PBEsol at r2SCAN's lattice predicts that N_O in baddeleyite-type hafnium dioxide (charge -1, at a 4-fold site of O, C1 symmetry, atom: the defect's N, with 4 Hf and 2 O as neighbours) has an Einstein wavenumber ν̃_E in the stiffest direction with the remaining atoms held fixed of 660 cm-1.
r²SCAN gives the In_Si–Si_i complex in diamond cubic elemental silicon (charge +1, C3v symmetry, atom: the defect's Si, with 1 In and 9 Si as neighbours) an Einstein wavenumber ν̃_E in the stiffest direction with the remaining atoms held fixed of 309 cm-1, a second-highest vibrational wavenumber from the single-atom partial Hessian (all other atoms frozen) of 225 cm-1, a single-atom vibrational frequency in the softest direction with all other atoms frozen of 224 cm-1 and a highest local vibrational mode (LVM) frequency with only this atom allowed to move (64-site supercell, single-k-point sampling) of 308 cm-1.
r²SCAN predicts that the N_C–N_C complex in 4H-carborundum (4H polytype, charge 0, Cs symmetry, atom: the defect's N with the longer distance to its nearest Si, with 4 Si as neighbours) has an Einstein wavenumber ν̃_E in the stiffest direction with the remaining atoms held fixed of 670 cm-1, a second-highest vibrational wavenumber from the single-atom partial Hessian (all other atoms frozen) of 622 cm-1 and a single-atom vibrational frequency in the softest direction with all other atoms frozen of 457 cm-1.
r²SCAN gives the N_O–N_O complex in alpha-aluminium oxide in R-3c (charge 0, C1 symmetry, atom: one of the defect's two N, with 1 N and 4 Al as neighbours) an Einstein wavenumber ν̃_E in the stiffest direction with the remaining atoms held fixed of 760 cm-1, a second-highest vibrational wavenumber from the single-atom partial Hessian (all other atoms frozen) of 648 cm-1 and a single-atom vibrational frequency in the softest direction with all other atoms frozen of 472 cm-1.